DFT results

[HSE06 on r2SCAN geometries] non-crystalline InGaZnO4, O atom (bonded to 2 Ga and 2 Zn; 3.77 Å from the defect) at an O vacancy (charge 0; the missing O was bonded to 1 In, 1 Ga and 1 Zn; nearest metals Ga at 1.8 Å, In at 2.1 Å, Zn at 2.4 Å, Ga at 2.8 Å and Ga at 3.2 Å) (remark: such values missed their lab check; a learned potential made the glass; it may ionize in a larger cell): ¹⁷O quadrupolar coupling constant C_Q = -3.18 MHz
[LAK on r2SCAN geometries] amorphous 2:1:1 indium-gallium-zinc oxide, O atom (bonded to 2 In and 1 Ga; 2.72 Å from the defect) at interstitial H (charge -1; as H on metal; nearest metals Ga at 1.6 Å, Zn at 2.4 Å, In at 2.7 Å, In at 3.3 Å and In at 3.3 Å) (remark: such values missed their lab check; a learned potential made the glass; usually not the lowest form at this charge): ¹⁷O quadrupolar coupling constant C_Q = 4.41 MHz
[HSE06 on r2SCAN geometries] non-crystalline Ga2O3, O atom (bonded to 3 Ga; 3.52 Å from the defect) at an O vacancy holding one H (charge +1; as H on metal; the missing O was bonded to 3 Ga; nearest metals Ga at 1.8 Å, Ga at 2.0 Å, Ga at 2.9 Å, Ga at 3.0 Å and Ga at 3.4 Å) (remark: such values missed their lab check; a learned potential made the glass): ¹⁷O quadrupolar coupling constant C_Q = 4.60 MHz
[LAK on r2SCAN geometries] amorphous In-Ga-Zn oxide (In:Ga:Zn = 4:1:1), O atom (bonded to 2 In and 2 Zn; 3.23 Å from the defect) at an O vacancy (charge 0; the missing O was bonded to 3 In and 1 Zn; nearest metals In at 1.7 Å, In at 2.1 Å, Zn at 2.3 Å, In at 2.4 Å and Zn at 3.3 Å) (remark: such values missed their lab check; a learned potential made the glass; it may ionize in a larger cell): ¹⁷O quadrupolar coupling constant C_Q = -2.06 MHz
[HSE06 on r2SCAN geometries] amorphous In-Ga oxide (In:Ga = 1:2), O atom (bonded to 2 In and 1 Ga; 3.92 Å from the defect) at an O vacancy holding one H (charge +1; as H on metal; the missing O was bonded to 2 In and 2 Ga; nearest metals Ga at 1.8 Å, Ga at 2.2 Å, In at 2.3 Å, In at 2.7 Å and Ga at 3.5 Å) (remark: such values missed their lab check; a learned potential made the glass; includes a lasting rearrangement of the glass): ¹⁷O quadrupolar coupling constant C_Q = 6.29 MHz
[LAK on r2SCAN geometries] amorphous 4:2:3 indium-gallium-zinc oxide, O atom (bonded to 4 In; 3.96 Å from the defect) at interstitial H (charge -1; as a hydroxyl; nearest metals Zn at 2.4 Å, Zn at 2.4 Å, Ga at 2.5 Å, Zn at 2.6 Å and Ga at 2.8 Å) (remark: such values missed their lab check; a learned potential made the glass; it may ionize in a larger cell; metals trap two of the electrons, and in HSE06 such forms are almost never as stable as charge +1): ¹⁷O quadrupolar coupling constant C_Q = 2.59 MHz
[LAK on r2SCAN geometries] non-crystalline In2O3, O atom (bonded to 4 In at 2.06 to 2.28 Å), undefected host, quenched structure no. 4 (remark: such values missed their lab check; a learned potential made the glass): ¹⁷O quadrupolar coupling constant C_Q = -2.36 MHz
[HSE06 on r2SCAN geometries] amorphous In-Zn oxide (In:Zn = 1:3), O atom (bonded to 2 In and 2 Zn; 3.20 Å from the defect) at an O vacancy (charge 0; the missing O was bonded to 2 In and 2 Zn; nearest metals Zn at 1.5 Å, In at 1.9 Å, In at 2.4 Å, Zn at 2.6 Å and Zn at 3.0 Å) (remark: such values missed their lab check; a learned potential made the glass; it may ionize in a larger cell; includes a lasting rearrangement of the glass; the sign means little, as η is near 1): ¹⁷O quadrupolar coupling constant C_Q = -3.19 MHz